{"formula": "As1 Ga1 P2 Sb2", "sg": "I-4m2", "xc": "DFT (LDA)", "density of states within about 0.2 eV of the Fermi energy [states/eV per atom]": 0.244}
{"formula": "rock-salt YS", "sg": "Fm-3m", "xc": "DFT-r2SCAN", "density of states within about 0.2 eV of the Fermi energy [states/eV per atom]": 0.439, "average vF [10⁵ m/s]": 9.025}
{"formula": "Si2 Ti1 V1", "sg": "P4/mmm", "xc": "DFT (LDA)", "density of states within about 0.2 eV of the Fermi energy [states/eV per atom]": 0.718, "average vF [10⁵ m/s]": 2.925}
{"formula": "Al1 Cu1 Ir1 Ru1", "sg": "P4mm", "xc": "DFT-PBEsol", "density of states within about 0.2 eV of the Fermi energy [states/eV per atom]": 0.864, "average vF [10⁵ m/s]": 2.753, "G_VRH [GPa]": 100.4, "Young's modulus (Voigt–Reuss–Hill average) [GPa]": 263.4, "elastic modulus C11 [GPa]": 346.6, "elastic modulus C12 [GPa]": 168.7}
{"formula": "N1 Ti1 W1", "sg": "R3m", "case": "on the lattice of WMoN", "xc": "WC", "density of states within about 0.2 eV of the Fermi energy [states/eV per atom]": 0.724, "average vF [10⁵ m/s]": 3.269}
{"formula": "L11 PtCu", "sg": "R-3m", "case": "at 10 GPa", "xc": "DFT-PBEsol", "remark": "doubtful", "density of states within about 0.2 eV of the Fermi energy [states/eV per atom]": 0.405, "intraband plasma frequency ωp (E ∥ c) [eV]": 5.159}
{"formula": "AlB2-type TiB2", "sg": "P6/mmm", "case": "at 4.5 GPa", "xc": "DFT-PBE", "density of states within about 0.2 eV of the Fermi energy [states/eV per atom]": 0.133, "orientationally averaged unscreened plasma frequency [eV]": 3.571, "intraband plasma frequency ωp (E ∥ ab) [eV]": 3.674, "intraband plasma frequency ωp (E ∥ c) [eV]": 3.355, "directionally averaged resistivity–mean free path product [10⁻¹⁶ Ω m²]": 22.93, "(ρλ)_ab [10⁻¹⁶ Ω m²]": 20.89}
{"formula": "ZrW2", "sg": "Fd-3m", "xc": "DFT-PBEsol", "density of states within about 0.2 eV of the Fermi energy [states/eV per atom]": 0.443, "G_VRH [GPa]": 90.19, "Young's modulus (Voigt–Reuss–Hill average) [GPa]": 239.1, "elastic modulus C11 [GPa]": 332.6, "elastic modulus C12 [GPa]": 175.8, "elastic modulus C44 [GPa]": 99.03}
{"formula": "C1 Hf1 N1 Ta1", "sg": "P4/mmm", "xc": "AM05", "density of states within about 0.2 eV of the Fermi energy [states/eV per atom]": 0.311, "average vF [10⁵ m/s]": 9.132}
{"formula": "Al3 Au1", "sg": "P63/mmc", "xc": "DFT-r2SCAN", "density of states within about 0.2 eV of the Fermi energy [states/eV per atom]": 0.430}
{"formula": "tetragonal LaC2", "case": "+2.4% biaxial strain in the (001) plane", "xc": "r2SCAN+SOC", "density of states within about 0.2 eV of the Fermi energy [states/eV per atom]": 0.339, "average vF [10⁵ m/s]": 7.335, "E_strained − E_unstrained [meV per atom]": 12.21, "avg. in-plane stress (+ = tension) [GPa]": 4.464}
{"formula": "yuanjiangite (AuSn)", "case": "+3% biaxial strain in the (11-20) plane, other dimensions held", "xc": "DFT-PBE", "density of states within about 0.2 eV of the Fermi energy [states/eV per atom]": 0.357, "average vF [10⁵ m/s]": 10.90, "E_strained − E_unstrained [meV per atom]": 18.93, "avg. in-plane stress (+ = tension) [GPa]": 4.019}
{"formula": "β-brass (CuZn)", "sg": "Pm-3m", "xc": "DFT-r2SCAN", "density of states within about 0.2 eV of the Fermi energy [states/eV per atom]": 0.234, "average vF [10⁵ m/s]": 13.43, "orientationally averaged unscreened plasma frequency [eV]": 9.900, "directionally averaged resistivity–mean free path product [10⁻¹⁶ Ω m²]": 7.112}
{"formula": "Hf1 Si1 W1", "sg": "P3m1", "xc": "DFT-PBE", "density of states within about 0.2 eV of the Fermi energy [states/eV per atom]": 0.486, "average vF [10⁵ m/s]": 3.329}
{"formula": "D022 TiAl3", "case": "-1% uniaxial strain along [110]", "xc": "DFT-PBEsol", "density of states within about 0.2 eV of the Fermi energy [states/eV per atom]": 0.422, "average vF [10⁵ m/s]": 4.706, "orientationally averaged unscreened plasma frequency [eV]": 4.301, "directionally averaged resistivity–mean free path product [10⁻¹⁶ Ω m²]": 14.23, "E_strained − E_unstrained [meV per atom]": 1.374, "uniaxial tensile stress (negative in compression) [GPa]": -2.825}
{"formula": "B1 TiC", "case": "+1.6% biaxial strain in the (110) plane", "xc": "DFT-PBE", "density of states within about 0.2 eV of the Fermi energy [states/eV per atom]": 0.150, "orientationally averaged unscreened plasma frequency [eV]": 3.603, "directionally averaged resistivity–mean free path product [10⁻¹⁶ Ω m²]": 23.71}
{"formula": "H-phase Ti2CS", "case": "+2% biaxial strain in the (0001) plane", "xc": "DFT-PBEsol", "density of states within about 0.2 eV of the Fermi energy [states/eV per atom]": 0.267, "E_strained − E_unstrained [meV per atom]": 11.69, "avg. in-plane stress (+ = tension) [GPa]": 7.391}
{"formula": "As1 Sn1", "sg": "I4mm", "case": "on the lattice of SnP", "xc": "DFT (LDA)", "density of states within about 0.2 eV of the Fermi energy [states/eV per atom]": 0.217, "average vF [10⁵ m/s]": 15.49}
{"formula": "C3 Nb2 Si2", "sg": "I4/mmm", "xc": "DFT-r2SCAN", "density of states within about 0.2 eV of the Fermi energy [states/eV per atom]": 0.471, "G_VRH [GPa]": 96.62, "Young's modulus (Voigt–Reuss–Hill average) [GPa]": 251.0, "elastic modulus C11 [GPa]": 327.1, "elastic modulus C12 [GPa]": 185.2, "elastic modulus C13 [GPa]": 109.0}
{"formula": "Au2Bi", "sg": "Fd-3m", "xc": "r2SCAN+D3(BJ)", "density of states within about 0.2 eV of the Fermi energy [states/eV per atom]": 0.226}
{"formula": "Si1 Ta1", "sg": "Pm-3m", "xc": "DFT-r2SCAN", "density of states within about 0.2 eV of the Fermi energy [states/eV per atom]": 0.747, "orientationally averaged unscreened plasma frequency [eV]": 6.782, "directionally averaged resistivity–mean free path product [10⁻¹⁶ Ω m²]": 6.749}
{"formula": "AlB2-type VB2", "xc": "DFT-r2SCAN", "density of states within about 0.2 eV of the Fermi energy [states/eV per atom]": 0.383, "average vF [10⁵ m/s]": 5.080}
{"formula": "Ta1 Ti1 W2", "sg": "P4/mmm", "xc": "DFT-PBEsol", "density of states within about 0.2 eV of the Fermi energy [states/eV per atom]": 1.192, "average vF [10⁵ m/s]": 4.914, "G_VRH [GPa]": 66.40, "Young's modulus (Voigt–Reuss–Hill average) [GPa]": 181.9, "elastic modulus C11 [GPa]": 324.6, "elastic modulus C12 [GPa]": 181.3}
{"formula": "kotulskite (PdTe)", "case": "+1.5% biaxial strain in the (0001) plane, other dimensions held", "xc": "DFT-PBEsol", "density of states within about 0.2 eV of the Fermi energy [states/eV per atom]": 0.519, "average vF [10⁵ m/s]": 5.772, "orientationally averaged unscreened plasma frequency [eV]": 6.008, "intraband plasma frequency ωp (E ∥ ab) [eV]": 5.504, "intraband plasma frequency ωp (E ∥ c) [eV]": 6.906, "directionally averaged resistivity–mean free path product [10⁻¹⁶ Ω m²]": 9.466}